DFT results

Compound  Space group  System  Functional  Remark  Result
Ga5As3Se3  #25  point defect As_Se, Wyck. 2h, x/a = 0.5, y/b = 0.35, z/c = 0.28  r2SCAN+rVV10 with HSE06 band edges  further charges may be stable  E(0/-1) - E_VBM 0.39 eV; E_CBM - E(0/-1) 1.08 eV
wurtzite AlN  P63mc  O on N's site next to S on N's site  PBE0  -  E(+2/0) - E_VBM 4.67 eV